Calculated properties

ScInN<sub>2</sub> (R-3m), +2% biaxial strain in the (10-10) plane by GW (G₀W₀@PBE) → calculated smallest valence-to-conduction band gap at the same k-point 2.639 eV